Computed values

DFT (r2SCAN) gives SnSiO4 in P21 (remark: doubtful: it includes the strain energy of another functional's geometry) a ΔH$_f$ of -2.22 eV/atom.

PET-OMat-S (machine-learned potential) gives AlFe$_6$AsN$_2$ in I$\bar{4}$2m, no. 121 a ΔH$_f$ of -0.18 eV/atom.

optB88-vdW predicts that NiFe$_3$B$_4$ in Pm, no. 6 (remark: doubtful: it includes the strain energy of another functional's geometry) has a ΔH$_f$ of -0.32 eV/atom.

PET-OMat-S (machine-learned potential) gives CdTe in P3m1, no. 156 (remark: doubtful: it includes the strain energy of another functional's geometry) a ΔH$_f$ of -0.19 eV/atom. Measurements on CdTe (zincblende, F-43m) find a formation enthalpy of -100 kJ/mol.